Calculated properties

MACE-MPA-0 (machine-learned potential) run on tetragonal Ni2GaSi in P4/mmm, #123 (remark: without LO-TO splitting) finished: highest zone-center phonon frequency = 330 cm-1
GGA-PBEsol run on Hf2Zr5NbN8 in P2/m, neutral Zr-on-Hf antisite, 32-atom cell finished: density of states within about 0.4 eV of the Fermi level = 0.325 states/eV per atom
GGA-PBEsol run on monoclinic Ag10FeCu5 in Cm, #8, close pair (remark: doubtful) finished: interaction energy of the pair (negative for attraction) = -0.531 eV
SG4 run on rhombohedral Ag4Cu3Al in R3m, #160 finished: density of states within about 0.2 eV of the Fermi level = 0.294 states/eV per atom
MACE-MPA-0 (machine-learned potential) run on Zr4SnPN2 in P-6m2, neutral O interstitial, 32-atom cell, from the pure elements finished: formation energy = -2.48 eV
HSE run on monoclinic Al6P4AsSb in Pm, #6, S_P defect (site 4 of 4), 1 in 16 finished: calculated widest gap near the Fermi level = 1.141 eV, calculated gap between filled and empty levels = 0.000 eV
r²SCAN run on orthorhombic Ca2CdBi2 in Cmc21, #36, (100) surface, 9.5 Å film finished: ionization energy = 4.10 eV
HSE run on rhombohedral Sc2GeS in R-3m, #166, (10-10) surface, 6.4 Å film finished: work function = 3.68 eV
r²SCAN run on chalcopyrite AgInTe2, Mo_In defect, 1 in 8 finished: lattice constant a = 6.499 Å, lattice constant c = 12.77 Å, mean distance from the doped site to its 4 nearest neighbours = 2.635 Å, change in volume per atom = -1.132 %
r2SCAN+rVV10 run on monoclinic TaMo2RuGe8 in Pm, #6 finished: density of states within about 0.4 eV of the Fermi level = 0.250 states/eV per atom
SOGGA11 run on IrRhAl6 in C2/m finished: formation energy = -0.76 eV/atom
HSE run on orthorhombic ordered In0.6Al0.4Sb in Imm2, #44 finished: calculated band gap = 1.01 eV
HSE run on cubic Ti3Ge in Pm-3n, #223 finished: density of states within about 0.4 eV of the Fermi level = 1.080 states/eV per atom
r²SCAN run on monoclinic LaY2Ni4Zn2 in C2/m, #12 finished: volume = 18.1 Å³/atom
HSE run on TaNbW4 in P-1 finished: calculated band gap = 0.00 eV
r²SCAN run on rhombohedral Ca2Pt3Cu in R-3m, #166 finished: lattice constant a = 5.477 Å, lattice constant c = 12.49 Å, density = 11.19 g/cm³, mean distance to the nearest neighbour = 2.756 Å, mean distance from Ca to its 16 nearest neighbours = 3.173 Å
GGA-PBEsol run on tetragonal Ba2SrFeO6 in I4/m, #87 finished: lowest optical phonon at the zone centre (negative if imaginary) = 20.39 cm⁻¹
HSE run on tetragonal TiV5W2 in I4/mmm, #139, Zr_Ti defect, 1 in 4 finished: density of states within about 0.4 eV of the Fermi level = 1.075 states/eV per atom
PBEsol+DMFT run on rhombohedral Hf2Ti2Cr3N7 in R3m, #160, As_N defect (site 6 of 7), 14.3% As finished: largest lasting moment of a d shell in the paramagnet = 2.194 μB, largest instantaneous moment of a d shell = 2.617 μB
LAK run on monoclinic ordered Ge0.75Si0.25 in P21/m, #11, (010) surface, 11.8 Å film, hydrogen-capped finished: ionization energy = 4.57 eV
mBEEF run on monoclinic ordered Ga2S1.5Te1.5 in Cm, #8, 2D sheet, 2 layers (remark: doubtful) finished: work function = 5.14 eV
GGA-PBEsol run on trigonal Fr2ThI6 in P-3m1, #164 (remark: without LO-TO splitting) finished: highest zone-center phonon frequency = 149 cm-1
optB88-vdW run on Nb6CN2, (10-10) film, about 9 Å thick (on the ordered crystal's own axes), with W for the outermost Nb finished: density of states within about 0.2 eV of the Fermi level = 0.631 states/eV per atom
TM run on Heusler Co2MnGa in Fm-3m, Pt substituting for Co, 1 in 16 finished: density of states within about 0.4 eV of the Fermi level = 0.580 states/eV per atom, spin polarisation near the Fermi level = 57.42 %, net spin moment of the cell = 33.53 μB, largest spin moment on one atom = 2.748 μB